Calculated properties

Hf<sub>4</sub>TiSSe<sub>9</sub> (Cm) was studied in optB88-vdW (remark: doubtful: the gap is so narrow that the bands may be inverted), where its effective mass of electrons equals 0.54 m_e.
Within r2SCAN, Mg<sub>2</sub>Cd<sub>4</sub>S<sub>5</sub>Te (Cm) is found to have an effective mass of electrons of 0.18 m_e.
Within rMS-RPBEl, KAuC<sub>2</sub> (P4<sub>2</sub>/mmc) is found to have an effective mass of electrons of 0.32 m_e.
KScTi2O6 (C2/c) was studied in PBEsol, where its effective mass of electrons equals 1.86 m_e.
Cs6AgAu3I2 (C2) was studied in WC (remark: doubtful), where its effective mass of electrons equals 0.71 m_e.
Within r2SCAN, CsNaZnS<sub>2</sub> (C2/c) is found to have an effective mass of electrons of 0.28 m_e.
Zn3CdO8 (R-3) was studied in PBEsol, where its effective mass of electrons equals 1.36 m_e.
Within TASK, Li2MgZrS4 (P2/m) is found to have an effective mass of electrons of 0.51 m_e.
Al<sub>3</sub>B<sub>2</sub>P<sub>4</sub>As (Cm) was studied in HISS+SOC (remark: doubtful), where its effective mass of electrons equals 0.31 m_e.
Cd<sub>10</sub>S<sub>2</sub>Te<sub>3</sub>Se<sub>5</sub> (Pm) was studied in r2SCAN, where its effective mass of electrons equals 0.10 m_e.
NaGaSi (P6<sub>3</sub>/mmc) was studied in r²SCAN+D3(BJ), where its effective mass of electrons equals 0.37 m_e.
Li<sub>2</sub>BaGeO<sub>4</sub> (I-42m) was studied in rVV10, where its effective mass of electrons equals 0.45 m_e.
MgZn<sub>3</sub>C<sub>4</sub>N<sub>8</sub> (C2) was studied in HSE06, where its effective mass of electrons equals 0.77 m_e.
PbGe3STe2Se (Cm) was studied in r2SCAN, where its effective mass of electrons equals 0.22 m_e.
A freestanding sheet of Re2SSeTe2 (P-1, triclinic) (3-layer) was studied in HSE06+D3(BJ), where its effective mass of electrons equals 1.53 m_e.
Within revTPSS, HgIn<sub>4</sub>P<sub>4</sub>S (R3m) is found to have an effective mass of electrons of 0.05 m_e.